crystal, space group, theory, result
lanthanum rhodium telluride (La₅RhTe₄), No. 139, r2SCAN+rVV10, electric field gradient V_zz at Rh 24.8 ×10²¹ V/m²; EFG asymmetry (Rh) 0.00
Rb₂SnI₂Br₄, No. 87, r2SCAN+SOC, VB spin splitting 0.00 meV; spin-splitting parameter α of the valence band 0.00 eV Å; spin-splitting energy ΔE (CB) 0.00 meV; SOC-induced spin-splitting parameter α (conduction band) 0.00 eV Å
lithium gallium thorium chloride (LiGaThCl₆), No. 163, r2SCAN+SOC, VB spin splitting 0.00 meV; spin-splitting parameter α of the valence band 0.00 eV Å; spin-splitting energy ΔE (CB) 0.00 meV; SOC-induced spin-splitting parameter α (conduction band) 0.00 eV Å
sodium silver vanadium chloride (Na₄AgVCl₈), No. 65, r2SCAN+U+rVV10, m*_DOS (electrons) 10 m₀; 300 K effective density of conduction-band states N_C 7.9e+20 cm^-3; energy difference from the first conduction band to the next with the same spin 1.20 eV; hole mass 2.5 m₀; valence-band density-of-states effective mass 5.7 m₀; hole effective density of states (Nv) at 300 K 3.4e+20 cm^-3
sodium platinum rhodium oxide (NaPtRhO₄), No. 74, r2SCAN shifted to the HSE06 gap, "refractive index at 589 nm for light polarized along a 2.49; n (E ∥ b, λ = 589 nm) 2.52; refractive index n in the crystallographic c direction at λ = 589 nm 2.53"
Mn₂₃B₂C₄, No. 44, r²SCAN, density of states at the Fermi level 0.60 per eV per atom
Sc₄Te₅Se, No. 12, r2SCAN+rVV10, 3d-projected electron count per Sc site in the occupied bands 1.7; mean energy of the filled scandium 3d states measured from the Fermi level -2.57 eV; 5s-projected electron count per Te site in the occupied bands 1.8; mean energy of the filled tellurium 5s states measured from the Fermi level -10.78 eV; 5p-projected electron count per Te site in the occupied bands 4.6; mean energy of the filled tellurium 5p states measured from the Fermi level -2.30 eV
VCu₂ intermetallic, No. 191, r²SCAN, V/N 12 Å³ per atom
strontium manganese copper germanide (Sr₂MnCu₃Ge₄), No. 115, r²SCAN, intraband plasma frequency 4.44 eV; r.m.s. Fermi speed 6.74 ×10⁵ m/s; electrical resistivity times electron MFP 17.9 ×10⁻¹⁶ Ω m²; smallest principal plasma frequency 1.05 eV; plasma frequency along the direction where it is highest 5.39 eV; ρλ product along the best axis 12.3 ×10⁻¹⁶ Ω m²
Sr2TcO3N, Cmcm, HSE, calculated smallest direct gap 1.04 eV
Tl2MnI5, P1, r2SCAN+U+rVV10, total spin mag. moment incl. SO coupling 4.48 μB per formula unit
Zr₂RuPdBi₂ intermetallic, No. 122, r²SCAN, heat of formation -0.6 eV per atom
Fe₆OF₁₁, No. 38, r2SCAN+U, electron mass parallel to the a-axis 16 m₀
HgAl₂GeI₈, No. 12, r2SCAN+rVV10, avg. Bader vol. (Hg) 46.5 Å^3; avg. Bader vol. (Al) 7.0 Å^3; avg. Bader vol. (Ge) 19.9 Å^3; avg. Bader vol. (I) 49.5 Å^3
Y₃Zn₂Ga intermetallic, No. 164, r²SCAN, heat of formation -0.5 eV per atom
LiNd₆O₄(BO₃)₃F₂, No. 15, r²SCAN, 2p-projected electron count per F site in the occupied bands 5.6; occupied F 2p band center relative to the valence band maximum -3.93 eV